1. isolated neutral Se–Sb atom pair, lowest electronic state found, relative to the separated-atom limit: scalar-relativistic PBE0 (remark: not checked against measurements) interaction energy (1.3 Å apart) 55.49 eV, interaction energy (1.4 Å apart) 36.15 eV, interaction energy (1.5 Å apart) 22.87 eV, interaction energy (1.6 Å apart) 13.70 eV, interaction energy (1.8 Å apart) 3.190 eV, interaction energy (2 Å apart) -1.351 eV
2. isolated neutral Pd–Sn atom pair, lowest electronic state found, relative to the separated-atom limit: scalar-relativistic ωB97M-V (remark: not checked against measurements) interaction energy (0.35 Å apart) 8813.5 eV, interaction energy (0.4 Å apart) 6077.5 eV, interaction energy (0.45 Å apart) 4389.1 eV, interaction energy (0.5 Å apart) 3267.9 eV, interaction energy (0.6 Å apart) 1863.8 eV, interaction energy (0.7 Å apart) 1067.5 eV
3. an isolated pair of neutral P and Co atoms, lowest electronic state found, relative to the separate atoms: scalar-relativistic Hartree-Fock (remark: not checked against measurements) interaction energy (0.2 Å apart) 7741.9 eV, interaction energy (0.25 Å apart) 4907.9 eV, interaction energy (0.3 Å apart) 3203.3 eV, interaction energy (0.35 Å apart) 2176.5 eV, interaction energy (0.4 Å apart) 1519.8 eV, interaction energy (0.45 Å apart) 1090.0 eV
4. an isolated pair of neutral He and Mn atoms, lowest electronic state found, relative to the separate atoms: scalar-relativistic r²SCAN (remark: not checked against measurements) interaction energy (0.6 Å apart) 73.47 eV, interaction energy (0.7 Å apart) 45.77 eV, interaction energy (0.8 Å apart) 29.11 eV, interaction energy (0.9 Å apart) 18.69 eV, interaction energy (1 Å apart) 12.21 eV, interaction energy (1.1 Å apart) 8.239 eV
5. isolated neutral Cu–Ge atom pair, lowest electronic state found, relative to the separated-atom limit: scalar-relativistic LDA (remark: not checked against measurements) interaction energy (1.2 Å apart) 33.55 eV, interaction energy (1.3 Å apart) 19.83 eV, interaction energy (1.4 Å apart) 11.10 eV, interaction energy (1.5 Å apart) 5.533 eV, interaction energy (1.6 Å apart) 1.994 eV, interaction energy (1.8 Å apart) -1.619 eV
6. isolated neutral C–Mg atom pair, lowest electronic state found, relative to the separated-atom limit: scalar-relativistic LDA (remark: not checked against measurements) interaction energy (0.07 Å apart) 9403.7 eV, interaction energy (0.1 Å apart) 5596.9 eV, interaction energy (0.125 Å apart) 3927.9 eV, interaction energy (0.15 Å apart) 2891.5 eV, interaction energy (0.2 Å apart) 1745.6 eV, interaction energy (0.25 Å apart) 1160.0 eV
7. isolated neutral S–Ge atom pair, lowest electronic state found, relative to the separated-atom limit: scalar-relativistic MP2 (remark: not checked against measurements) interaction energy (1.8 Å apart) -4.945 eV
8. isolated neutral Rb–Xe atom pair, lowest electronic state found, relative to the separated-atom limit: scalar-relativistic LDA (remark: not checked against measurements) interaction energy (0.7 Å apart) 997.9 eV, interaction energy (0.8 Å apart) 609.3 eV, interaction energy (0.9 Å apart) 390.8 eV, interaction energy (1 Å apart) 263.1 eV, interaction energy (1.1 Å apart) 183.2 eV, interaction energy (1.2 Å apart) 129.5 eV